Computed values

Crystal; Case; Method; Remark; Result
a-SiO₂ slab with 4.1 surface OH per nm²; "HfI4 adsorbed on a full inhibitor layer of trimethoxy(propyl)silane (bound by Si(nPr)(OMe)3 + H* → SiC5H13O2* + CH4O; 2.8 per nm²), less one molecule per cell,, supercell area of 1.45 nm²"; transition-state theory on rev-vdW-DF2//r2SCAN+rVV10; "not checked against measurements; one patch of a glass that a learned potential made; the slab has a lower form; with estimated vibrations"; "Arrhenius activation energy Ea,des for desorption of the intact molecule, T = 250 °C 1.15 eV; log10 of the rate constant for non-dissociative desorption in s⁻¹ at 150 °C 4.4; log10 of the rate constant for non-dissociative desorption in s⁻¹ at 250 °C 7.1; log10 of the rate constant for non-dissociative desorption in s⁻¹ at 350 °C 8.8"
a-HfO₂ slab with 6.7 surface OH per nm²; "tetrakis(tert-butoxo)hafnium adsorbed on a full inhibitor layer of acetic acid (bound by AcOH + OH* → C2H3O2* + H2O; 6.7 per nm²), less one molecule per cell,, supercell area of 1.19 nm²"; transition-state theory on optB88-vdW//r2SCAN+rVV10; "not checked against measurements; crowded by its periodic images; one patch of a glass that a learned potential made; with estimated vibrations"; "Arrhenius activation energy Ea,des for desorption of the intact molecule, T = 250 °C 1.36 eV; log10 of the rate constant for non-dissociative desorption in s⁻¹ at 150 °C 6.0; log10 of the rate constant for non-dissociative desorption in s⁻¹ at 250 °C 9.1; log10 of the rate constant for non-dissociative desorption in s⁻¹ at 350 °C 11.2"
clean (110) surface of tungsten; "dichlorobis(cyclopentadienyl)hafnium adsorbed on a full inhibitor layer of aniline (bound by aniline → C6H6N* + ½ H2; 2.0 per nm²), supercell area of 1.48 nm²"; transition-state theory on optB88-vdW//r2SCAN+rVV10; "not checked against measurements; with estimated vibrations"; "Arrhenius activation energy Ea,des for desorption of the intact molecule, T = 250 °C 1.13 eV; log10 of the rate constant for non-dissociative desorption in s⁻¹ at 150 °C 5.2; log10 of the rate constant for non-dissociative desorption in s⁻¹ at 250 °C 7.8; log10 of the rate constant for non-dissociative desorption in s⁻¹ at 350 °C 9.6"
bare Ru(0001); "bis(ethylcyclopentadienyl)ruthenium adsorbed on a full inhibitor layer of butanal (bound by butanal → C4H7O* + ½ H2; 3.8 per nm²), less one molecule per cell,, 1.57 nm² cell"; transition-state theory on r2SCAN+rVV10; "not checked against measurements; the inhibitors move aside, over an unknown barrier; with estimated vibrations"; "Arrhenius activation energy Ea,des for desorption of the intact molecule, T = 250 °C 0.84 eV; lg(A/s⁻¹) for desorption of the undissociated molecule, T = 250 °C 18.2; log10 of the rate constant for non-dissociative desorption in s⁻¹ at 150 °C 8.2; log10 of the rate constant for non-dissociative desorption in s⁻¹ at 250 °C 10.1; log10 of the rate constant for non-dissociative desorption in s⁻¹ at 350 °C 11.4"
amorphous Si₃N₄ with surface densities of 4.3 NH₂ and 4.3 NH per nm²; "tetrakis(dimethylamido)titanium adsorbed on a full inhibitor layer of acetic acid (bound by AcOH + NH2* → C2H3O2* + NH3; 4.3 per nm²), less one molecule per cell,, supercell area of 1.16 nm²"; transition-state theory on ωB97M-V//r2SCAN+rVV10; "not checked against measurements; one patch of a glass that a learned potential made; the slab has a lower form; with estimated vibrations"; "Arrhenius activation energy Ea,des for desorption of the intact molecule, T = 250 °C 0.89 eV; log10 of the rate constant for non-dissociative desorption in s⁻¹ at 150 °C 8.2; log10 of the rate constant for non-dissociative desorption in s⁻¹ at 250 °C 10.3; log10 of the rate constant for non-dissociative desorption in s⁻¹ at 350 °C 11.6"
clean (110) surface of molybdenum; "tetrakis(dimethylamido)molybdenum adsorbed on a full inhibitor layer of aniline (bound by aniline → C6H6N* + ½ H2; 2.6 per nm²), supercell area of 1.54 nm²"; transition-state theory on r2SCAN+rVV10; "not checked against measurements; with estimated vibrations"; "Arrhenius activation energy Ea,des for desorption of the intact molecule, T = 250 °C 0.65 eV; lg(A/s⁻¹) for desorption of the undissociated molecule, T = 250 °C 18.6; log10 of the rate constant for non-dissociative desorption in s⁻¹ at 150 °C 10.9; log10 of the rate constant for non-dissociative desorption in s⁻¹ at 250 °C 12.4"
a-Al₂O₃ slab with 7.2 surface OH per nm²; WF6 adsorbed, supercell area of 1.11 nm²; transition-state theory on ωB97M-V//r2SCAN+rVV10; "not checked against measurements; includes a surface proton's move; one patch of a glass that a learned potential made; the slab has a lower form"; "Arrhenius activation energy Ea,des for desorption of the intact molecule, T = 250 °C 1.88 eV; log10 of the rate constant for non-dissociative desorption in s⁻¹ at 150 °C -3.9; log10 of the rate constant for non-dissociative desorption in s⁻¹ at 250 °C 0.4; log10 of the rate constant for non-dissociative desorption in s⁻¹ at 350 °C 3.3; log10 of the rate constant for non-dissociative desorption in s⁻¹ at 450 °C 5.4"